Simulation summary

NbS2, free-standing 2D crystal, two layers, parallel, S over Nb | PBE+D3(BJ) | density of states within about 0.2 eV of the Fermi energy: 0.848 states/eV per atom | binding energy per unit area between the two layers: 0.524 J/m2
TaO2F (P4/mmm) | DFT (PBEsol) | lattice parameter a: 3.863 Å | cell length c: 4.062 Å | calculated density: 6.354 g/cm3 | average distance from each atom to its closest neighbor: 1.956 Å | average distance between Ta and its 6 nearest neighbours: 1.965 Å
CrMoNi6 (Pmm2), 1 + 1 superlattice | r2SCAN meta-GGA | magnetic moment: 0.33 μB/atom
WTe2, sheet, two layers, turned 180°, Te over Te | HSE06 hybrid DFT | valence band maximum below the vacuum level: 5.02 eV
ZrAsBr, free-standing 2D crystal | HSE06@PBE | computed Eg: 2.36 eV
Pb2Cd2Se2TeS (Pm), 1 + 1 superlattice | rSCAN (remark: doubtful: it includes the strain energy of another functional's geometry) | E_f: -0.58 eV per atom
Al2SbAs (Pca21), 2 + 2 superlattice | PBE+D3(BJ) | computed Eg: 1.28 eV
InTe, sheet, two layers, turned 180°, Te over a hollow | PBE+D3(BJ) | valence band maximum below the vacuum level: 4.97 eV